Computed values

Compound	Symmetry	Case	Functional	Remark	Surface energy [J/m2]	expt.
rocksalt zirconium carbide	-	(001) facet, 11.7 Å slab	SevenNet-0 (machine-learned potential)	-	1.69	ZrC (Fm-3m): mean surface energy = 0.9 J/m²
In3P2As	I4/mmm	(100) surface, 7.8 Å film	DFT (PBEsol)	-	0.65	-
rock-salt YBi	Fm-3m	(001) surface, 18.7 Å film	PET-OMat-S (machine-learned potential)	-	0.47	-
monoclinic Ge2SeSn2Te3	Cm, monoclinic	(010) facet, 10.8 Å slab	DFT-LDA	doubtful: it includes the strain energy of another functional's geometry	0.43	-
tetragonal CoCu2Ti	P4mm, tetragonal	(110) facet, 6.4 Å slab	DFT (PBEsol)	-	1.82	-
orthorhombic Hf2N3Nb	Immm, orthorhombic	(001) facet, 9.5 Å slab	PET-OMat-S (machine-learned potential)	-	2.26	-
ZrGeTe	P4/nmm	(100) surface, 11.6 Å film	DFT (PBEsol)	-	1.34	-
HfSnO4	P21/m	(010) surface, 6.9 Å film	DFT (PBEsol)	-	1.24	-
monoclinic NOTa	C2/m, monoclinic	(100) facet, 6.2 Å slab	DFT (PBEsol)	-	0.79	-
orthorhombic CdMnTe3Zn	Imm2, orthorhombic	(010) facet, 6.6 Å slab	DFT (PBEsol)	-	0.36	-
tetragonal CrMnTe2	P4/mmm, tetragonal	(110) facet, 5.7 Å slab	DFT-LDA	doubtful: it includes the strain energy of another functional's geometry	0.51	-
trigonal CdTe2Zn	P3m1, trigonal	(11-20) facet, 6.6 Å slab	Stillinger-Weber (force field)	-	0.63	-
ScInN2	P4/mmm	(110) surface, 4.6 Å film	rSCAN	doubtful: it includes the strain energy of another functional's geometry	1.04	-
hexagonal CGe3	P-6m2, hexagonal	(11-20) facet, 7.3 Å slab	revPBE	doubtful: it includes the strain energy of another functional's geometry	-0.18	-
orthorhombic AlN3Sc2	Cmc21, orthorhombic	(100) facet, 10.6 Å slab	DFT (PBE)	doubtful: it includes the strain energy of another functional's geometry	1.51	-
monoclinic Ge4S3Se5	C2, monoclinic	(100) facet, 5.1 Å slab	DFT (PBEsol)	doubtful: it includes the strain energy of another functional's geometry	0.18	-
rhombohedral AlAs5Ga2In2	R3m, rhombohedral	(11-20) facet, 6.2 Å slab	r2SCAN+D3(BJ)-ATM	doubtful: it includes the strain energy of another functional's geometry	0.78	-
hexagonal GeHfO4	P63mc, hexagonal	(10-10) facet, 5.2 Å slab	WC	doubtful: it includes the strain energy of another functional's geometry	1.17	-
InGaNAs	P3m1	(11-20) surface, 5.7 Å film	MACE-MPA-0 (machine-learned potential)	-	0.53	-
FeNiAs4	R-3m	(11-20) surface, 8.2 Å film	rSCAN	doubtful: it includes the strain energy of another functional's geometry	0.56	-
L12 TaCo3	Pm-3m	(111) surface, 6.2 Å film	DFT (PBEsol)	-	3.13	-
orthorhombic titanium dioxide (TiO2)	Pnma, orthorhombic	(010) facet, 7.5 Å slab	DFT (PBEsol)	doubtful: it includes the strain energy of another functional's geometry	0.44	TiO2 (rutile, P42/mnm): mean surface energy = 2.2 J/m² (surface enthalpy)
H4NF	P63mc	(10-10) surface, 7.5 Å film	DFT-LDA	-	0.25	-
HfTiO4	P21	(001) surface, 10.2 Å film	LDA+U	doubtful: it includes the strain energy of another functional's geometry	3.21	-